c-boron nitride (+3% biaxial strain parallel to (110)) was studied in DFT (PBE), where its electron effective mass m* equals 0.39 m_0.